DFT results

According to r2SCAN+D3(BJ), CaAuAs (space group P-62m, no. 189) (remark: doubtful: it includes the strain energy of another functional's geometry) has a formation energy per atom of -0.95 eV/atom.

According to DFT (LDA), LaAuGe (space group P63mc) has a theoretical E_gap of 0.00 eV.